| crystal | symmetry | case | functional | remark | result |
|---|---|---|---|---|---|
| TaMoC2 | P-6m2 | - | PET-MAD-S 1.6 (machine-learned potential) | - | formation energy -0.29 eV per atom |
| Pb4SnS2Te3(11-20) surface | R-3m | thickness t = 6.6 Å | BLYP | doubtful: it includes the strain energy of another functional's geometry | surface energy 0.37 J/m² |
| tetrapalladium sulfide (Pd4S) | P-42_1c | (001)-oriented surface, thickness t = 11.1 Å | GGA-PBEsol | - | density of states within about 0.2 eV of the Fermi level 0.595 states/eV per atom |
| Ag3In | - | thin (111)-oriented layer, t ≈ 10 Å, outermost Ag atoms replaced with Cd | PBE+D3(BJ) | - | work function 3.92 eV |